YZr2 in P6/mmm, (10-11) surface by r²SCAN (remark: on (10−11), next to Y and Zr) -> r2SCAN dissociative adsorption energy of CH₄ (adjacent fragments) -1.49 eV
Pd₄Se (100) surface in P-42₁c by r²SCAN (remark: on (100), nearest to Pd) -> r2SCAN dissociative adsorption energy of CH₄ (adjacent fragments) 0.17 eV
Sc₂OsGa (110) surface in Fm-3m by r²SCAN (remark: on (110), next to Os and Sc) -> r2SCAN dissociative adsorption energy of CH₄ (adjacent fragments) -1.50 eV
Sc₄Ru₂ZnGa (112) surface in P4/mmm by r²SCAN (remark: on (112), next to Ru and Sc) -> r2SCAN dissociative adsorption energy of CH₄ (adjacent fragments) -1.06 eV
ThCo₂Si₂ (001) surface in I4/mmm by r²SCAN (remark: on the Th side of (001), nearest to Si and Th) -> r2SCAN dissociative adsorption energy of CH₄ (adjacent fragments) 0.16 eV
ScCu4Al in F-43m, (111) surface by r²SCAN (remark: on the Sc side of (111), C next to Sc, H to Cu and Sc) -> r2SCAN dissociative adsorption energy of CH₄ (adjacent fragments) 0.13 eV
Ce3Ni3Sb4 in I-43d, (110) surface by r²SCAN (remark: on (110), next to Ce and Ni) -> r2SCAN dissociative adsorption energy of CH₄ (adjacent fragments) 0.25 eV
wurtzite indium phosphide (10-10) surface by r²SCAN (remark: on (10−10), nearest to In and P) -> r2SCAN dissociative adsorption energy of CH₄ (adjacent fragments) 1.32 eV
Ca₄Ir₇As₆ (111) surface in Im-3m by r²SCAN (remark: on (111), C next to Ca and Ir, H to Ir) -> r2SCAN dissociative adsorption energy of CH₄ (adjacent fragments) -0.51 eV
Cr₃Nb₉S₁₆ (10-10) surface in P-6 by r²SCAN (remark: on the CrNb side of (10−10), next to Cr and Nb) -> r2SCAN dissociative adsorption energy of CH₄ (adjacent fragments) -0.55 eV
Hf2Pt2In in P42/mnm, (101) surface by r²SCAN (remark: on (101), nearest to Hf and Pt) -> r2SCAN dissociative adsorption energy of CH₄ (adjacent fragments) -0.06 eV
YNiGe (112) surface in I4₁md by r²SCAN (remark: on the Ni side of (112), nearest to Ni) -> r2SCAN dissociative adsorption energy of CH₄ (adjacent fragments) -0.44 eV